Computed values

1. NiAs2O4 (space group P42/mbc, #135): r²SCAN+U crystallographic density Dx 4.70 g cm⁻³, E_compound − E_competing phases -39 meV per atom
2. Mn2Be (310) surface (space group I4/mcm, #140): r2SCAN surface energy γ 2.12 J/m2